Computed values

We ran PW6B95-D3(BJ)//ωB97X-D3(BJ) on the protonolysis reaction SiH2Cl2(g) + CH3OH(g) → SiH2ClOCH3(g) + HCl(g) and found that its ΔH of reaction at 298 K is -13.6 kJ mol⁻¹.